Calculations on a neutral vacancy on the Se sublattice in Ba3Cu2Fe2O5Se2 [I4/mmm] (28-atom cell) with BEEF-vdW (remark: not the ground state) yield a density of states within about 0.4 eV of the Fermi level of 0.402 states/eV per atom, a spin polarisation near the Fermi level of -25.50 %, a net spin moment of the cell of 15.82 μB and a largest spin moment on one atom of 3.417 μB. Calculations on a neutral vacancy on the Zr sublattice (8-fold site) in Zr5Pb3P [P6_3/mcm] (36-atom cell) with DFT (PBEsol) yield a density of states within about 0.4 eV of the Fermi level of 0.598 states/eV per atom. Calculations on SrRh2Sn2 [Cmme] with DFT (PBEsol) yield a density of states within about 0.4 eV of the Fermi level of 0.579 states/eV per atom. Calculations on a neutral vacancy on the W sublattice (site 4 of 4) in VW4CN4 [P3m1] (40-atom cell) with SG4 yield a density of states within about 0.4 eV of the Fermi level of 0.346 states/eV per atom. Calculations on Nb18SeS17 [R3m] with MS2 yield a density of states within about 0.4 eV of the Fermi level of 0.598 states/eV per atom. Calculations on Ni2Si3 [P6_3/mmc] with DFT (r2SCAN) yield a density of states within about 0.4 eV of the Fermi level of 0.272 states/eV per atom. With rMS-RPBEl, we obtain for Ir6Te15Se [P1] (middle pair) a density of states within about 0.4 eV of the Fermi level of 0.325 states/eV per atom. With SCAN, we obtain for Ti3Zr2C2N3 [C2/m] a density of states within about 0.4 eV of the Fermi level of 0.316 states/eV per atom. With hybrid DFT (HSE06), we obtain for Ca2Ga7Ge [P-4m2] a density of states within about 0.4 eV of the Fermi level of 0.210 states/eV per atom. With DFT (PBEsol), we obtain for InGa3AsSb3 [Pm] a density of states within about 0.4 eV of the Fermi level of 0.077 states/eV per atom. Calculations on Pb substituting for In (12-fold site) in ScPdIn2 [C2/m] (1 in 16) with DFT (PBEsol) yield a density of states within about 0.4 eV of the Fermi level of 0.567 states/eV per atom. Calculations on a neutral vacancy on the Sc sublattice (site 3 of 3) in YSc3Cu4 [P4/mmm] (32-atom cell) with hybrid DFT (HSE06) yield a density of states within about 0.4 eV of the Fermi level of 0.626 states/eV per atom. Calculations on Sn on the Ga site in Y4GaTeSe2 [P2/m] (1 in 4) with DFT (r2SCAN) yield a density of states within about 0.4 eV of the Fermi level of 0.341 states/eV per atom. Calculations on a neutral vacancy on the Sn sublattice (site 3 of 6) in CoAu2Cu3Sn6 [P3m1] (36-atom cell) with HISS yield a density of states within about 0.4 eV of the Fermi level of 0.320 states/eV per atom. Calculations on a neutral C interstitial in TaW4MoN6 [P-6m2] (48-atom cell) with DFT (r2SCAN) yield a density of states within about 0.4 eV of the Fermi level of 0.378 states/eV per atom. With OFR2, we obtain for Bi substituting for Sn (site 1 of 4) in Sn4S3SeTe4 [P3m1] (1 in 12) a density of states within about 0.4 eV of the Fermi level of 0.335 states/eV per atom. With v2-sregTM, we obtain for Cl on the O site (next to 6 Cd) in Cd4HgO5 [C2/m] (1 in 15) a density of states within about 0.4 eV of the Fermi level of 0.046 states/eV per atom. Calculations on a neutral Hf vacancy in HfFePd6 [P63/mmc] (32-atom cell) with DFT (PBEsol) yield a density of states within about 0.4 eV of the Fermi level of 0.816 states/eV per atom, a spin polarisation near the Fermi level of -14.73 %, a net spin moment of the cell of 16 μB and a largest spin moment on one atom of 3.372 μB. With vdW-DF-C09, we obtain for Zr4CN2 [Imma] a density of states within about 0.4 eV of the Fermi level of 0.333 states/eV per atom. Calculations on Ca3Cu7ZnAg [R-3m] with r2SCAN+rVV10 yield a density of states within about 0.4 eV of the Fermi level of 0.432 states/eV per atom. With DFT (PBEsol), we obtain for a neutral vacancy on the O sublattice (next to 1 Fe and 1 Zr) in Sr3ZrFe2O9 [P-3m1] (45-atom cell) a density of states within about 0.4 eV of the Fermi level of 0.281 states/eV per atom, a spin polarisation near the Fermi level of -36.00 %, a net spin moment of the cell of 19.14 μB and a largest spin moment on one atom of 2.911 μB. With N12, we obtain for Ta4VMo [I4/mmm] a density of states within about 0.4 eV of the Fermi level of 1.254 states/eV per atom and an energy of mixing from Ta2Mo and Ta2V in the P4/mmm structure of 2.673 meV/atom. Calculations on Sb on the Sn site in NiAs-type SnCu (1 in 16) with DFT (r2SCAN) yield a density of states within about 0.4 eV of the Fermi level of 0.311 states/eV per atom. Calculations on Sn substituting for Al (site 2 of 3) in La2PtCu3Al4 [C222] (1 in 12) with DFT (r2SCAN) yield a density of states within about 0.4 eV of the Fermi level of 0.570 states/eV per atom.